Relaxed structures from a DFT study of Rh on W's site at the 1/2⟨111⟩ 71° mixed dislocation in W (Im-3m)

They can include metastable forms and reference structures, such as a clean host or a free molecule. Learned potentials proposed many of the starting structures, and made any amorphous part.

The defect in the dipole's cell (RhW608), relaxed in PBEsol with the first 414 atoms held:
609
Lattice="37.532 0 -0.4553 1.2473 31.2353 0.4388 0 0 8.1959" pbc="T T T"
W 36.922 8.81 -0.157
W 33.022 10.916 -0.154
W 36.726 13.341 -0.213
W 25.342 1.913 -0.13
W 33.29 2.059 -0.055
W 29.279 4.149 -0.1
W 21.42 4.219 -0.142
W 37.208 4.397 -0.07
W 25.363 6.362 -0.116
W 33.159 6.452 -0.11
W 17.566 6.561 -0.118
W 29.231 8.595 -0.12
W 21.526 8.669 -0.101
W 25.385 10.83 -0.106
W 17.797 11.057 -0.054
W 37.399 0.061 0.01
W 13.908 8.953 -0.039
W 6.756 9.249 0.12
W 10.371 11.446 0.058
W 6.653 13.708 0.131
W 2.994 11.273 0.212
W 3.523 6.744 0.343
W 3.838 2.419 0.469
W 7.911 0.322 0.568
W 7.907 4.784 0.565
W 15.943 0.062 0.672
W 20.04 2.066 0.737
W 11.978 2.424 0.666
W 35.546 11.012 0.735
W 27.98 1.911 0.811
W 24.043 4.155 0.781
W 31.907 4.207 0.823
W 16.131 4.413 0.751
W 27.957 6.356 0.797
W 20.171 6.474 0.792
W 35.771 6.537 0.798
W 12.288 6.76 0.789
W 24.091 8.611 0.802
W 31.803 8.641 0.783
W 16.423 8.842 0.838
W 27.934 10.818 0.79
W 20.313 10.959 0.836
W 35.968 2.169 0.872
W 12.826 11.303 0.92
W 16.62 13.393 0.892
W 9.076 9.259 1.008
W 9.16 13.718 0.997
W 12.926 15.843 0.955
W 9.161 18.182 1.005
W 5.337 20.39 1.029
W 12.977 20.359 0.983
W 1.452 22.523 1.033
W 9.16 22.655 1.008
W 13.052 24.835 1.013
W 5.264 24.85 1.003
W 1.271 26.945 0.972
W 9.16 27.111 1.008
W 5.193 29.272 0.968
W 13.122 29.267 1.047
W 5.451 11.428 1.072
W 1.678 13.475 1.123
W 5.385 15.907 1.051
W 1.591 18.018 1.079
W 1.912 8.925 1.174
W 2.36 4.516 1.311
W 6.277 6.861 1.318
W 33.258 31.059 1.315
W 2.561 0.18 1.399
W 6.558 2.53 1.437
W 37.383 29.07 1.386
W 10.575 0.283 1.526
W 37.806 20.226 1.523
W 37.581 24.701 1.46
W 14.682 2.297 1.61
W 10.719 4.663 1.593
W 34.229 13.221 1.635
W 37.92 15.684 1.569
W 22.698 1.971 1.667
W 30.627 1.967 1.747
W 26.66 4.128 1.707
W 18.784 4.309 1.671
W 34.549 4.293 1.742
W 22.768 6.404 1.702
W 30.556 6.389 1.712
W 14.949 6.658 1.708
W 26.66 8.584 1.707
W 18.968 8.748 1.732
W 34.368 8.715 1.682
W 30.483 10.849 1.685
W 22.843 10.88 1.731
W 11.452 9.096 1.848
W 15.3 11.17 1.795
W 19.111 13.28 1.779
W 15.421 15.735 1.838
W 7.911 11.514 1.931
W 11.654 13.638 1.864
W 7.902 15.95 1.929
W 11.69 18.141 1.892
W 15.507 20.279 1.878
W 7.886 20.421 1.924
W 4.017 22.598 1.932
W 11.729 22.629 1.912
W 15.649 24.765 1.923
W 7.863 24.883 1.917
W 3.912 27.032 1.891
W 11.777 27.084 1.933
W 7.839 29.327 1.903
W 4.376 9.074 2.019
W 4.16 13.613 1.998
W 4.102 18.114 1.963
W 15.78 29.173 1.978
W 19.877 31.177 2.043
W 0.517 11.131 2.072
W 0.861 6.637 2.158
W 35.952 31.177 2.249
W 5.245 0.282 2.342
W 1.129 2.289 2.257
W 5.096 4.655 2.27
W 9.261 2.533 2.429
W 13.256 0.18 2.469
W 17.369 2.176 2.541
W 9.531 6.867 2.54
W 36.726 13.341 2.519
W 25.342 1.913 2.602
W 29.279 4.149 2.632
W 21.42 4.219 2.59
W 13.451 4.529 2.555
W 25.363 6.362 2.616
W 33.159 6.452 2.622
W 17.566 6.561 2.614
W 29.231 8.595 2.612
W 21.526 8.669 2.631
W 36.922 8.81 2.575
W 25.385 10.83 2.626
W 33.022 10.916 2.578
W 37.399 0.061 2.742
W 33.29 2.059 2.677
W 37.208 4.397 2.662
W 13.908 8.953 2.693
W 17.797 11.057 2.678
W 14.137 13.515 2.74
W 10.371 11.446 2.79
W 10.42 15.925 2.807
W 14.206 18.062 2.78
W 6.628 18.173 2.849
W 10.435 20.409 2.82
W 6.588 22.644 2.835
W 14.294 22.57 2.815
W 2.66 24.786 2.824
W 10.456 24.877 2.831
W 6.541 27.09 2.815
W 2.529 29.18 2.769
W 10.478 29.326 2.844
W 6.756 9.249 2.852
W 2.994 11.273 2.944
W 6.653 13.708 2.863
W 2.88 15.809 2.904
W 2.798 20.323 2.869
W 14.401 27.02 2.856
W 3.523 6.744 3.075
W 3.838 2.419 3.201
W 7.911 0.322 3.3
W 7.907 4.784 3.297
W 15.943 0.062 3.404
W 11.978 2.424 3.398
W 27.98 1.911 3.543
W 20.04 2.066 3.469
W 24.043 4.155 3.513
W 16.131 4.413 3.483
W 27.957 6.356 3.529
W 20.171 6.474 3.524
W 35.771 6.537 3.53
W 12.288 6.76 3.521
W 24.091 8.611 3.534
W 31.803 8.641 3.515
W 27.934 10.818 3.522
W 35.546 11.012 3.467
W 35.968 2.169 3.604
W 31.907 4.207 3.555
W 16.423 8.842 3.57
W 20.313 10.959 3.568
W 16.62 13.393 3.624
W 9.076 9.259 3.741
W 12.826 11.303 3.652
W 9.16 13.718 3.729
W 12.926 15.843 3.687
W 9.161 18.182 3.737
W 12.977 20.359 3.715
W 9.16 22.655 3.74
W 13.052 24.835 3.745
W 5.264 24.85 3.735
W 1.271 26.945 3.704
W 9.16 27.111 3.74
W 5.193 29.272 3.7
W 5.451 11.428 3.804
W 5.385 15.907 3.783
W 1.591 18.018 3.811
W 5.337 20.39 3.761
W 1.452 22.523 3.765
W 13.122 29.267 3.779
W 1.912 8.925 3.906
W 1.678 13.475 3.855
W 2.36 4.516 4.043
W 6.277 6.861 4.05
W 33.258 31.059 4.047
W 2.561 0.18 4.131
W 37.383 29.07 4.118
W 6.558 2.53 4.169
W 37.581 24.701 4.192
W 10.576 0.283 4.258
W 14.682 2.297 4.342
W 10.719 4.663 4.325
W 37.92 15.684 4.301
W 37.806 20.226 4.255
W 22.698 1.971 4.399
W 26.66 4.128 4.439
W 18.784 4.309 4.403
W 22.768 6.404 4.434
W 30.556 6.389 4.444
W 14.949 6.658 4.44
W 26.66 8.584 4.439
W 34.368 8.715 4.414
W 30.483 10.849 4.417
W 34.229 13.221 4.367
W 30.627 1.967 4.479
W 34.549 4.293 4.474
W 18.968 8.748 4.464
W 22.843 10.88 4.463
W 15.3 11.17 4.526
W 19.111 13.28 4.511
W 11.452 9.096 4.58
W 11.655 13.638 4.596
W 15.421 15.735 4.57
W 11.69 18.141 4.624
W 15.507 20.279 4.61
W 11.729 22.629 4.644
W 7.863 24.883 4.649
W 3.912 27.032 4.623
W 7.839 29.327 4.635
W 7.911 11.514 4.663
W 4.16 13.613 4.73
W 7.902 15.95 4.661
W 4.102 18.114 4.695
W 7.886 20.421 4.656
W 4.017 22.598 4.664
W 15.649 24.765 4.655
W 11.777 27.084 4.665
W 15.78 29.173 4.71
W 4.376 9.074 4.751
W 0.517 11.131 4.804
W 19.877 31.177 4.775
W 0.861 6.637 4.89
W 1.129 2.289 4.989
W 5.096 4.655 5.002
W 35.952 31.177 4.981
W 5.245 0.282 5.074
W 13.256 0.18 5.201
W 9.261 2.533 5.161
W 25.342 1.913 5.334
W 17.369 2.176 5.273
W 21.42 4.219 5.322
W 13.451 4.529 5.287
W 25.363 6.362 5.348
W 17.566 6.561 5.346
W 9.53 6.866 5.272
W 29.231 8.595 5.344
W 36.922 8.81 5.307
W 33.022 10.916 5.31
W 36.726 13.341 5.251
W 33.29 2.059 5.409
W 29.279 4.149 5.364
W 37.207 4.397 5.394
W 33.159 6.452 5.354
W 21.526 8.669 5.363
W 13.908 8.953 5.425
W 25.385 10.83 5.358
W 17.797 11.057 5.41
W 37.399 0.061 5.474
W 10.371 11.446 5.522
W 14.137 13.515 5.472
W 10.42 15.925 5.539
W 14.206 18.062 5.511
W 14.294 22.57 5.547
W 6.541 27.09 5.547
W 2.529 29.18 5.501
W 6.756 9.249 5.584
W 6.653 13.708 5.595
W 2.88 15.809 5.636
W 6.628 18.173 5.581
W 2.798 20.323 5.601
W 10.435 20.409 5.552
W 6.588 22.644 5.567
W 2.66 24.786 5.556
W 10.456 24.877 5.563
W 14.401 27.02 5.588
W 10.478 29.326 5.576
W 2.994 11.273 5.676
W 3.523 6.744 5.807
W 3.838 2.419 5.933
W 7.911 0.322 6.032
W 7.907 4.784 6.029
W 15.943 0.062 6.136
W 11.978 2.424 6.13
W 20.04 2.066 6.201
W 24.043 4.155 6.245
W 16.131 4.413 6.215
W 31.803 8.641 6.246
W 35.546 11.012 6.199
W 27.98 1.911 6.275
W 35.968 2.169 6.336
W 31.907 4.207 6.287
W 27.957 6.356 6.261
W 20.171 6.474 6.256
W 35.771 6.537 6.262
W 12.288 6.76 6.253
W 24.091 8.611 6.266
W 16.423 8.842 6.302
W 27.934 10.818 6.254
W 20.313 10.959 6.3
W 12.826 11.303 6.384
W 16.62 13.393 6.356
W 12.926 15.843 6.419
W 12.977 20.359 6.447
W 1.271 26.945 6.436
W 5.193 29.272 6.432
W 9.076 9.26 6.472
W 5.451 11.428 6.536
W 9.16 13.718 6.46
W 5.385 15.907 6.515
W 1.591 18.018 6.543
W 9.161 18.182 6.469
W 5.337 20.39 6.493
W 1.452 22.523 6.497
W 9.16 22.655 6.472
W 13.052 24.835 6.477
W 5.264 24.85 6.467
W 9.16 27.111 6.472
W 13.122 29.267 6.511
W 1.912 8.925 6.638
W 1.678 13.475 6.587
W 2.36 4.516 6.775
W 6.277 6.861 6.782
W 33.258 31.059 6.779
W 2.561 0.18 6.863
W 6.558 2.53 6.901
W 37.581 24.701 6.924
W 37.383 29.07 6.85
W 10.575 0.283 6.99
W 37.92 15.684 7.033
W 37.806 20.226 6.987
W 22.698 1.971 7.132
W 14.682 2.297 7.074
W 18.784 4.309 7.135
W 10.719 4.663 7.057
W 34.368 8.715 7.146
W 30.483 10.849 7.149
W 34.229 13.221 7.099
W 30.627 1.967 7.211
W 26.66 4.128 7.171
W 34.549 4.293 7.206
W 22.768 6.404 7.166
W 30.556 6.389 7.176
W 14.949 6.658 7.172
W 26.66 8.584 7.171
W 18.968 8.748 7.196
W 22.843 10.88 7.195
W 19.111 13.28 7.243
W 11.452 9.096 7.312
W 15.3 11.17 7.259
W 11.654 13.638 7.328
W 15.421 15.735 7.302
W 15.507 20.279 7.342
W 7.911 11.514 7.395
W 7.902 15.95 7.393
W 4.102 18.114 7.427
W 11.69 18.141 7.356
W 7.886 20.421 7.388
W 4.017 22.598 7.396
W 11.729 22.629 7.376
W 15.649 24.765 7.387
W 7.863 24.883 7.381
W 3.912 27.032 7.355
W 11.777 27.084 7.397
W 15.78 29.173 7.442
W 7.839 29.327 7.367
W 4.376 9.074 7.483
W 0.517 11.131 7.536
W 4.16 13.613 7.462
W 19.877 31.177 7.507
W 0.861 6.637 7.622
W 1.129 2.289 7.721
W 5.096 4.655 7.734
W 35.952 31.177 7.713
W 5.245 0.282 7.806
W 13.256 0.18 7.933
W 9.261 2.532 7.893
W 17.369 2.176 8.005
W 13.451 4.529 8.019
W 9.531 6.866 8.004
W 14.137 13.515 8.204
W 14.206 18.062 8.244
W 2.529 29.18 8.234
W 10.42 15.925 8.271
W 6.628 18.173 8.313
W 2.798 20.323 8.333
W 10.435 20.409 8.284
W 6.588 22.644 8.299
W 14.294 22.57 8.279
W 2.66 24.786 8.288
W 10.456 24.877 8.295
W 14.401 27.02 8.32
W 6.541 27.09 8.279
W 10.478 29.326 8.308
W 2.88 15.809 8.368
W 29.192 13.068 -0.137
W 21.614 13.178 -0.067
W 22.386 26.698 0.163
W 22.569 31.053 0.247
W 26.411 24.365 0.25
W 26.566 28.701 0.297
W 30.576 30.959 0.375
W 30.732 26.59 0.457
W 34.693 28.951 0.458
W 35.297 20.112 0.641
W 34.96 24.602 0.556
W 31.717 13.128 0.75
W 35.431 15.556 0.688
W 31.654 17.637 0.713
W 31.407 22.181 0.682
W 24.13 13.096 0.821
W 27.919 15.291 0.782
W 24.159 17.589 0.846
W 27.894 19.739 0.763
W 24.381 22.13 0.819
W 20.398 15.502 0.874
W 16.708 17.96 0.934
W 20.52 20.068 0.914
W 16.853 22.492 0.981
W 20.884 24.578 1.004
W 17.039 26.93 1.043
W 25.121 26.557 1.134
W 21.145 28.937 1.107
W 25.246 30.954 1.193
W 29.267 28.712 1.288
W 29.54 24.384 1.415
W 33.463 26.725 1.407
W 33.891 22.319 1.537
W 34.136 17.77 1.589
W 30.354 19.829 1.633
W 26.659 13.057 1.708
W 30.434 15.336 1.659
W 26.66 17.526 1.709
W 26.725 21.989 1.697
W 22.893 15.393 1.757
W 19.2 17.846 1.819
W 22.991 19.933 1.785
W 19.397 22.396 1.872
W 23.554 24.468 1.927
W 19.697 26.823 1.963
W 23.854 28.802 2.057
W 27.93 26.463 2.175
W 31.985 28.823 2.25
W 27.909 30.916 2.151
W 36.145 26.842 2.33
W 36.426 22.428 2.414
W 32.298 24.494 2.373
W 32.938 15.435 2.539
W 36.624 17.899 2.471
W 32.813 19.978 2.498
W 29.191 13.068 2.596
W 25.399 15.311 2.637
W 29.161 17.543 2.574
W 25.444 19.789 2.646
W 29.035 21.992 2.598
W 21.614 13.177 2.665
W 17.909 15.62 2.722
W 21.682 17.719 2.702
W 21.919 22.283 2.737
W 18.024 20.183 2.766
W 18.259 24.678 2.83
W 22.384 26.7 2.895
W 18.455 29.061 2.906
W 26.34 24.377 2.96
W 26.565 28.702 3.028
W 22.568 31.054 2.978
W 30.576 30.958 3.107
W 30.729 26.585 3.187
W 34.693 28.951 3.19
W 34.96 24.602 3.287
W 35.431 15.557 3.42
W 31.654 17.636 3.444
W 35.297 20.111 3.372
W 31.42 22.175 3.427
W 31.717 13.128 3.482
W 27.919 15.29 3.512
W 27.898 19.733 3.507
W 24.131 13.098 3.552
W 20.398 15.503 3.606
W 24.166 17.603 3.578
W 20.519 20.069 3.646
W 24.364 22.129 3.576
W 16.709 17.96 3.666
W 16.853 22.492 3.713
W 20.88 24.578 3.736
W 17.04 26.929 3.775
W 21.146 28.936 3.839
W 25.128 26.558 3.878
W 25.247 30.953 3.925
W 29.265 28.71 4.019
W 29.558 24.375 4.148
W 33.464 26.724 4.137
W 34.136 17.77 4.321
W 33.899 22.316 4.268
W 26.659 13.057 4.44
W 30.435 15.337 4.391
W 26.658 17.522 4.443
W 30.354 19.826 4.372
W 26.715 21.965 4.426
W 22.893 15.392 4.488
W 22.99 19.931 4.517
W 19.2 17.846 4.551
W 19.401 22.397 4.603
W 23.553 24.478 4.657
W 19.697 26.823 4.696
W 23.852 28.806 4.79
W 27.925 26.445 4.908
W 27.909 30.915 4.883
W 31.985 28.823 4.981
W 36.427 22.428 5.147
W 32.305 24.496 5.105
W 36.146 26.841 5.062
W 36.624 17.899 5.203
W 32.812 19.975 5.232
W 29.192 13.067 5.327
W 32.939 15.435 5.272
W 29.166 17.53 5.306
W 21.614 13.177 5.397
W 25.4 15.313 5.368
W 21.682 17.721 5.433
W 25.444 19.794 5.394
W 29.016 22.003 5.353
W 17.909 15.619 5.454
W 18.022 20.183 5.497
W 21.912 22.284 5.475
W 18.258 24.678 5.562
W 22.387 26.699 5.63
W 18.455 29.061 5.638
W 26.35 24.309 5.703
W 22.567 31.055 5.711
W 26.567 28.699 5.762
W 30.575 30.959 5.839
W 30.737 26.592 5.916
W 34.693 28.951 5.921
W 34.96 24.602 6.02
W 35.297 20.11 6.105
W 31.717 13.128 6.214
W 27.918 15.291 6.246
W 35.43 15.556 6.152
W 31.654 17.639 6.179
W 27.902 19.716 6.229
W 31.419 22.177 6.154
W 24.131 13.097 6.285
W 20.398 15.503 6.338
W 24.163 17.598 6.308
W 24.358 22.147 6.298
W 16.709 17.96 6.398
W 20.519 20.068 6.378
W 16.855 22.491 6.445
W 20.881 24.58 6.469
W 17.04 26.929 6.507
W 25.134 26.545 6.608
W 21.146 28.937 6.571
W 25.248 30.953 6.657
W 29.267 28.711 6.75
W 29.592 24.388 6.875
W 33.465 26.726 6.87
W 33.897 22.317 7.001
W 30.435 15.336 7.123
W 34.137 17.77 7.054
W 30.346 19.836 7.106
W 26.66 13.058 7.172
W 22.892 15.391 7.22
W 26.658 17.521 7.176
W 22.994 19.935 7.247
Rh 26.699 21.92 7.162
W 19.199 17.845 7.283
W 19.399 22.397 7.336
W 23.562 24.46 7.389
W 19.697 26.824 7.428
W 23.852 28.806 7.519
W 27.938 26.452 7.634
W 27.91 30.916 7.615
W 31.985 28.824 7.714
W 32.308 24.499 7.841
W 36.145 26.842 7.794
W 36.624 17.899 7.935
W 36.424 22.428 7.879
W 32.938 15.436 8.003
W 29.163 17.539 8.041
W 32.812 19.976 7.962
W 25.401 15.313 8.1
W 25.436 19.781 8.119
W 29.009 22.037 8.051
W 17.909 15.619 8.186
W 21.682 17.723 8.164
W 18.023 20.183 8.23
W 21.913 22.282 8.205
W 18.258 24.678 8.294
W 18.455 29.061 8.37
